Calculated properties

1. RbSeO2F [Cm]: r²SCAN theoretical density 3.89 g/cm3, signed distance to the hull of all other phases (positive above) 6 meV per atom, energy of cohesion 3.62 eV per atom
2. monoclinic Sr2CdWO6: r²SCAN theoretical density 6.90 g/cm3, signed distance to the hull of all other phases (positive above) -14 meV per atom, energy of cohesion 5.60 eV per atom
3. NbBO4 [I-4, tetragonal]: r²SCAN theoretical density 2.62 g/cm3, energy of cohesion 6.63 eV per atom [measured: NbBO4 (zircon type, I41/amd): density = 5.27 g/cm³ (X-ray density)]
4. YAl3C3 [R3m, rhombohedral]: r2SCAN+rVV10 theoretical density 3.90 g/cm3, signed distance to the hull of all other phases (positive above) 26 meV per atom, energy of cohesion 5.95 eV per atom
5. Cs9Mo6Re5O40 [P1, triclinic]: r²SCAN theoretical density 4.26 g/cm3, signed distance to the hull of all other phases (positive above) 35 meV per atom, energy of cohesion 5.29 eV per atom
6. calcium disilicide [Cmmm, orthorhombic]: r²SCAN theoretical density 2.57 g/cm3, signed distance to the hull of all other phases (positive above) 85 meV per atom, energy of cohesion 4.15 eV per atom, DOS at the Fermi level 0.35 per eV per atom [measured: CaSi2 (R-3m): density = 2.5 g/cm³ (298 K)]
7. Sc2GaO3(BO3) [P21/m]: GGA-PBEsol theoretical density 3.87 g/cm3
8. Na7Sn2I11 [C2/m, monoclinic]: r²SCAN theoretical density 3.96 g/cm3, signed distance to the hull of all other phases (positive above) 20 meV per atom, energy of cohesion 2.57 eV per atom